## FeB2O3F2 in Cm, #8
HSE results
band gap by HSE06: 4.34 eV

## CuBe2F6 in C2/m, #12
r²SCAN results
volume: 13.3 Å³ per atom

## Co2AlSi2 in P-3m1, #164
r²SCAN results
density: 5.55 g/cm³
cohesive energy: 4.93 eV/atom
states at Fermi level: 0.28 per eV per atom

## SrO2 in P63/mmc
r²SCAN results
electronic permittivity by r2SCAN: 2.75